Simulation summary

compound & space group & theory & conduction-band effective mass [m_0] \\
\hline
Hf1 Pt2 S6 & C2/m & vdW-DF-C09 & 0.87 \\
Li3 Pd2 Pt1 Sc3 Si3 & Imm2 & AM05 & 1.02 \\